Simulation summary

Q: What does optB86b-vdW give for an 8-layer stack of H-MoTe2 in AbA BcB CaC AbA BcB CaC AbA BcB stacking (site order: bottom to top, uppercase = anion) (remark: not checked against measurements; sensitive to the choice of valence shells)?
A: The binding energy per pair of adjacent layers is 24.98 meV Å⁻².

Q: What does HSE06-D3(BJ)//r²SCAN+rVV10 give for the reaction PH3(g) + Cl* → PH2* + HCl(g) (exchange with a surface group; the two bonds swap partners) at a surface Sn atom next to Ge on Cl-covered Ge(001)-2×1 (2.56 nm² cell) (remark: not checked against measurements)?
A: The adsorption energy before reaction (negative if bound) is -0.32 eV, the reaction energy from separated reactants to separated products is 0.07 eV, the energy of the adsorbed products relative to the separated reactants, before desorption is -0.02 eV and the E_des of the gaseous product is 0.10 eV.

Q: What does r²SCAN+rVV10//rev-vdW-DF2 give for the reaction Si3H8* → SiH3SiH2SiH2* + H* on Ni/Si-terminated NiSi(111) precovered with 1.9 (Cp) per nm² (simulation cell of 1.54 nm² in the surface plane) (remark: the same calculation in rev-vdW-DF2 missed its lab check on clean surfaces' barriers; getting through the layer probably has a higher barrier; the top lies below the separated reactants or products)?
A: The activation energy (E_a) relative to the adsorbed reactant state is -0.03 eV, the reverse barrier referenced to the products adsorbed separately is 1.45 eV and the E_TS relative to the gas-phase reactant is -0.61 eV.

Q: What does rev-vdW-DF2 give for inward diffusion of H at the Mo/Si-terminated tetragonal MoSi2(110) surface (1.9 H atoms/nm², from its most stable site on the surface to that up to 2.15 Å deep) (remark: not checked against measurements)?
A: The E_a (overall, without ZPE) is 1.31 eV, the zero-point energy correction to the barrier is 0.04 eV and the pre-exponential factor k_0 of the rate coefficient at 300 °C is 3.3e+12 s⁻¹.

Task: estimate the HSE06 result for Ca on Al's site next to Ca on Al's site in wurtzite AlN (P63mc) (charge 0, spin 1, about C1 symmetry, nucleus: Al with 4 N at 1.86 to 1.90 Å, 3.81 Å from the atom with the most spin) (remark: the isotropic part lacks core polarization).
Answer: aluminum-27 A-tensor principal value closest to zero -12.7 MHz, intermediate-magnitude principal value of the ²⁷Al hyperfine tensor -13.6 MHz and principal ²⁷Al hyperfine coupling of largest magnitude -14.0 MHz

Q: What does DD-PBE0 on HSE06 geometries give for Pt_Mg in B1 MgO (charge 0, spin 1, about Oh symmetry, nucleus: Pt with 6 O at 2.23 Å, part of the defect and with the most spin) (remark: transition-metal guests' couplings missed their lab check; the orbital term is left out, and may be large)?
A: The ¹⁹⁵Pt dipolar hyperfine constant A_dip (A_∥ = A_iso + 2A_dip) is 0.00 MHz.

Task: estimate the PBEsol on rescaled r²SCAN geometries result for a free-standing 1.96 nm thick (0001) film of Ta2N (P-3m1) (12 atomic layers, both faces Ta-terminated and cut 1.26 Å above the next N layer, 300 K, current along [11-20]) (remark: not checked against measurements).
Answer: ballistic Landauer conductance per width 16.4 G₀/nm, ballistic conductance per unit cross-sectional area 0.652 ×10¹⁵ S/m², specific ballistic conductance (G/A) divided by its bulk value 0.942 and ratio of electrical conductivity to that of the bulk for a common constant relaxation time 0.652

Q: What does r²SCAN+rVV10 give for a Hf atom (in C8H18HfO2; bonded to 2 O, and to 3 O of the surface) of the adsorbed product of the step O-H* + O-Hf(OtBu)3* → (O)2Hf(OtBu)2* + tBuOH (earlier: Hf(OtBu)4 binds at O-H and loses OtBu as tBuOH) on hydroxylated m-HfO2(-111) with terminal and bridging OH coverages of 2.3 and 2.3 nm⁻² (at a coverage of 0.76/nm²) (remark: the product may have lower forms)?
A: The distance from Hf to its nearest bonded O neighbour is 1.92 Å, the longest Hf-O bond distance is 2.12 Å, the smallest r(Hf–O) to a substrate atom is 1.92 Å, the max. Hf-O bond length (adsorbate-substrate) is 2.28 Å and the z − z(top heavy atom of the adsorbate-free surface) is 0.4 Å.

Q: What does PBEsol on r²SCAN geometries give for Rh diffusion via vacancies in NbAl3 (#139) (substitutional on the Al site, paired with V_Al) (remark: not checked against measurements)?
A: The solute–vacancy binding energy (positive = attractive) is -0.24 eV.

Task: estimate the PBEsol on HSE06 geometries result for Ag_i in beta-Si3N4 (#176) (charge -2, spin 1/2, about Cs symmetry, nucleus: N with 4 Si at 1.75 to 1.93 Å, 1.92 Å from the atom with the most spin) (remark: this charge is never the stable one).
Answer: ¹⁴N Fermi contact hyperfine constant 6.95 MHz, ¹⁴N anisotropic hyperfine constant b (A∥ = a + 2b) 4.25 MHz, ¹⁴N NQCC -1.02 MHz and Voronoi spin population of the atom 0.085 electrons

Task: estimate the rev-vdW-DF2 result for SiHCl2 adsorbed on Ru/Si-terminated CsCl-type RuSi(110) precovered with 7.2 Cl per nm² (simulation cell of 0.97 nm² in the surface plane) (remark: this method missed its lab check on clean surfaces; the layer rearranges into a higher form than its reference, and a lower one may exist; an adsorbed state may be short-lived).
Answer: reaction energy to form it from the gases HCl, SiH4 and H2 -2.12 eV and E_ads − E_ads(clean surface), positive if weaker 0.99 eV

Task: estimate the DD-PBE0 on HSE06 geometries result for the (F_O–N_O) defect complex in θ-Al2O3 (charge state -1, total spin 1/2, O sites with CN = 3 (avg. O–Al 1.83 Å) and CN = 4 (avg. 1.93 Å), point group ≈ C1) (remark: this charge is never the stable one).
Answer: N↑ − N↓ summed over all Al atoms 0.56 electrons, N↑ − N↓ summed over all F atoms 0.08 electrons, N↑ − N↓ summed over all N atoms 0.00 electrons and N↑ − N↓ summed over all O atoms 0.35 electrons